{"formula": "trigonal Te", "sg": "P3121", "xc": "DFT-LDA", "lowest optical phonon frequency at Γ (imaginary shown as negative) [1/cm]": 79.90}
{"formula": "bct silicon", "sg": "I4/mmm", "xc": "r2SCAN meta-GGA", "lowest optical phonon frequency at Γ (imaginary shown as negative) [1/cm]": 155.3}
{"formula": "SnPb4SSe4", "sg": "C2/m", "xc": "PET-OMat-S (machine-learned potential)", "lowest optical phonon frequency at Γ (imaginary shown as negative) [1/cm]": 16.65}
{"formula": "Al3TaO7", "sg": "C2221", "xc": "MACE-MPA-0 (machine-learned potential)", "lowest optical phonon frequency at Γ (imaginary shown as negative) [1/cm]": -251.8}
{"formula": "Ge4Sb2BrI", "sg": "Cm", "xc": "PET-MAD-S 1.6 (machine-learned potential)", "lowest optical phonon frequency at Γ (imaginary shown as negative) [1/cm]": 44.17}
{"formula": "SiO2 (silica)", "sg": "P6_322", "case": "at 4 GPa", "xc": "PBEsol+D3(BJ)", "lowest optical phonon frequency at Γ (imaginary shown as negative) [1/cm]": -94.82}
{"formula": "cubic hafnia", "xc": "DFT (PBE)", "lowest optical phonon frequency at Γ (imaginary shown as negative) [1/cm]": 217.0, "direction-averaged optical dielectric constant": 5.158, "polarization-averaged long-wavelength refractive index": 2.271, "birefringence n∥ − n⊥ relative to the optic axis": 0.000, "measured": "HfO2 (phase not stated): electronic permittivity 4 (refractive index squared), refractive index 1.95 (infrared)"}
{"formula": "Zn3S2Te", "sg": "I-4m2", "xc": "Stillinger-Weber (force field)", "lowest optical phonon frequency at Γ (imaginary shown as negative) [1/cm]": 90.07}
{"formula": "Ge3S2Se", "sg": "P-3m1", "xc": "PET-MAD-S 1.6 (machine-learned potential)", "lowest optical phonon frequency at Γ (imaginary shown as negative) [1/cm]": -133.3}
{"formula": "Sc2GeSiO7", "sg": "Cm", "xc": "SevenNet-l3i5 (machine-learned potential)", "lowest optical phonon frequency at Γ (imaginary shown as negative) [1/cm]": 89.43}
{"formula": "zinc-blende gallium antimonide", "sg": "F-43m", "case": "-2% biaxial strain in the (001) plane", "xc": "DFT (PBEsol)", "lowest optical phonon frequency at Γ (imaginary shown as negative) [1/cm]": 228.8}
{"formula": "Sb2Te3 (antimony(III) telluride)", "sg": "R-3m", "case": "-1.5% biaxial strain in the (0001) plane", "xc": "r²SCAN+rVV10", "lowest optical phonon frequency at Γ (imaginary shown as negative) [1/cm]": 48.09}